DFT results

interstitial H at the coincidence interface of C54 TiSi2(001) with Ta-terminated WC-type TaN(0001), one solute atom per 1.38 nm², matched at 7:19 surface cells, rotated by 4.2°, TaN strained by -1.2% and -1.8%, with a the shortest axis and c the longest by RPBE (remark: the same calculation in r2SCAN missed its lab check; an idealized interface, with no sites tried inside the TaN; the conductor would break within itself first) -> Rice-Wang change in cleavage work per impurity atom (negative when embrittling), impurity left on the TiSi2 side of the cleaved interface -0.15 eV
Mo (Im-3m), Ti on Mo's site at the coherent twin boundary on (112) by r2SCAN meta-GGA (remark: not checked against measurements) -> E_seg at the site nearest the fault plane, negative for binding 0.097 eV
gas-phase dissociative ionization e⁻ + Si(NMe2)2 → Si(NMe2) + NMe2⁺ + 2 e⁻ by PBE0-D3(BJ)//ωB97X-D3(BJ) (remark: not checked against measurements; a ground state's spin is unsure; the ion is taken intact, though it has a lower isomer) -> thermochemical threshold at 0 K 12.06 eV
H-terminated Si(001)-(2×1), reaction GeH2(g) + H* → GeH3* (insertion in a surface bond) at a surface Ge atom next to Ge, in-plane supercell area 2.36 nm² by ωB97M-V//r2SCAN+rVV10 (remark: not checked against measurements) -> E_ads of the unreacted molecule (negative = bound) -0.88 eV, reaction energy ΔE, separated reactants → product -2.14 eV
isolated neutral Na–Cu atom pair, lowest-energy state found, ratio of the interatomic potential to the unscreened nuclear repulsion by scalar-relativistic r2SCAN (remark: not checked against measurements) -> Coulomb screening function at an internuclear distance of 0.15 Å 0.350, Coulomb screening function at an internuclear distance of 0.2 Å 0.267, Coulomb screening function at an internuclear distance of 0.25 Å 0.212, Coulomb screening function at an internuclear distance of 0.3 Å 0.168, Coulomb screening function at an internuclear distance of 0.35 Å 0.132, Coulomb screening function at an internuclear distance of 0.4 Å 0.104
amorphous Al2O3 with 7.2 OH per nm², surface O atom (bonded to 3 Al; accepting an H bond from O; 2.9 Å below the adsorbate-free surface's top heavy atom) beside intact adsorbed TiBr4, coverage 0.90 per nm² by r2SCAN ΔSCF on r2SCAN+rVV10 geometries (remark: its lab check passed, but had no case like this; one small patch, and a learned potential made the glass; the surface is metastable, as it has a lower form; partly dissociated, with a bond stretched by over 18%; a bond of the surface opens) -> O 1s XPS binding energy referred to the vacuum level of the surface before adsorption and calibrated to a single measured peak 536.05 eV, O 1s chemical shift referenced to the substrate's own O 1s line 0.02 eV, O 1s initial-state shift vs. the substrate line 0.00 eV, ΔBE_final(O 1s) vs. substrate peak 0.02 eV
aqueous conversion of [Ta(C2H6O7P2)(OH)3(H2O)] (octahedral, singlet, ligand bound by 2 phosphoryl O, protonated at alcohol O and phosphoryl O ×2) to [Ta(C2H6O7P2)(OH)3(H2O)2] (octahedral, singlet, ligand bound by 1 phosphoryl O, protonated at alcohol O and phosphoryl O ×2), balanced by liquid water; ligand, in any protonation state: 1-hydroxyethane-1,1-diphosphonate by PBE0-D3(BJ)/SMD//B3LYP-D4 with no outer waters (remark: not checked against measurements) -> ΔG° at 25 °C 20.5 kJ/mol
the gas-phase reaction W(NMe2)5 → W(NMe2)4 + NMe2 by a collision-limit estimate on ωB97M(2)//PBE0-D3(BJ) (remark: not checked against measurements) -> upper limit of log10 k∞ (k∞ in s⁻¹) at 200 °C -2.3, upper limit of log10 k∞ (k∞ in s⁻¹) at 300 °C 1.5, upper limit of log10 k∞ (k∞ in s⁻¹) at 400 °C 4.2
halite-type Ga0.75Sc0.25N with boron replacing 12.5% of the host cations, σ = 0, single SQS configuration, Ga30Sc12B6N48 by r2SCAN+rVV10 (remark: this method missed its lab check) -> energy relative to the wurtzite phase 417.6 meV per formula unit
4-atom Mo cluster on hydroxylated monoclinic HfO2(-111), with 2.3 terminal OH and 2.3 bridging OH per nm², most stable cluster geometry obtained, surface reaction not included by rev-vdW-DF2 (remark: the same calculation in r2SCAN+rVV10 missed its lab check; rests on an intact structure that is metastable against reacting with the surface) -> binding energy per atom relative to isolated adatoms (positive = bound) 2.27 eV, energy per atom above the bulk-metal reference 2.67 eV, cohesive energy per atom of the adsorbed cluster, including its bonding to the surface, vs. free atoms (positive = bound) 4.09 eV, energy to split into supported clusters of 2 and 2 atoms 2.83 eV
amorphous InGaZnO4 (cooled at 270 K/ps), O atom (bonded to 1 In and 3 Zn; to 1 In and 2 Zn without the defect; 2.36 Å from the defect) at an O vacancy (charge +2; the missing O was bonded to 3 In and 1 Zn; nearest metals In at 1.8 Å, Zn at 2.2 Å, In at 2.4 Å, In at 2.6 Å and Zn at 3.3 Å) by r2SCAN meta-GGA (remark: not checked against measurements; a learned potential made the glass; includes a lasting rearrangement of the glass; without the cell's charged background, about 0.2 eV higher per unit of positive charge; with the core hole its sign may differ) -> initial-state O 1s core-level shift (CLS) from the mean O binding energy in the defect-free film -0.13 eV, initial-state O 1s core-level shift (CLS) from the same atom's binding energy in the pristine structure 0.52 eV
Ru substituted at the Ni position in non-crystalline Ni60Nb40, mean across local environments, one per site by PBEsol on r2SCAN geometries (remark: not checked against measurements; a learned potential made the glass; only 2 sites gave a value; sites were chosen for an easy hop of the host's atom) -> solute–vacancy binding energy for an adjacent Ni vacancy (positive = attraction) 0.10 eV, activation barrier for a jump into an adjacent vacant Ni site 0.29 eV
wurtzite GaN with Sc on 8.33% of the cation sites, (0001) film at -1% biaxial strain, one quasi-random Ga44Sc4N48 cell by HSE06 on r2SCAN+rVV10 geometries (remark: this method missed its lab check) -> theoretical Eg (counting any defect levels) 3.51 eV
the reaction Ru(Cp)* → Ru(cyclo[CCHCHCHCH])* + H* on Ru(0001) precovered with 3.9 N per nm², 1.02 nm² cell by optB88-vdW//rev-vdW-DF2 (remark: the same calculation in rev-vdW-DF2 missed its lab check on clean surfaces' barriers; the layer rearranges into a higher form than its reference, and a lower one may exist; the search may have missed a lower arrangement of the layer; it binds differently on the clean surface) -> transition-state energy relative to that on the clean surface, both referenced to the gas phase 0.19 eV
β-nickel diarsenide, crystal structure from r2SCAN, cell edges c, a, b in order of increasing length by PBEsol + Boltzmann transport with a constant mean free path (remark: the same calculation in r2SCAN missed its lab check; the mean Hall coefficient's sign depends on the scattering that is assumed) -> ordinary RH at 295 K (H ∥ a, low-field limit, negative if electron-like) 0.015 ×10⁻¹⁰ m³/C, ordinary low-field Hall coefficient RH for B ∥ b at 295 K (negative for electrons) -0.611 ×10⁻¹⁰ m³/C, 295 K low-field ordinary Hall coefficient (B along c, electrons negative, holes positive) -1.99 ×10⁻¹⁰ m³/C, ordinary RH at 295 K (low-field limit, directional average, negative if electron-like) -0.860 ×10⁻¹⁰ m³/C
amorphous In-Ga-O with In:Ga = 3:1, Ga atom (with a share of the trapped electrons; neighbours O at 1.91, 1.94 and 2.02 Å; nearest metal In at 2.91 Å; 1.58 Å from the defect) at an O vacancy (charge 0; the missing O was bonded to 2 In and 1 Ga; nearest metals Ga at 1.6 Å, In at 2.2 Å, In at 2.6 Å, Ga at 3.0 Å and In at 3.6 Å) by r2SCAN ΔSCF (remark: not checked against measurements; a learned potential made the glass) -> Ga 2p XPS binding energy shift vs. the mean over Ga atoms in the defect-free film -0.36 eV